Simulation summary

Q: What does hybrid DFT (HSE06) give for O vacancy with added H near the amorphous Al₂O₃/amorphous SiO₂ interface (1.7 Å into the a-SiO₂ from interface 1) (remark: one site in one model; one charge is only metastable; this method missed its lab check)?
A: The defect level (+1/0) above E_V of a-Al₂O₃ is 5.96 eV.